Calculated properties

With PET-OMat-S (machine-learned potential), we obtain for Pb2SnSe3 (space group I4/mmm) an average volume per atom of 29.3 Å3/atom.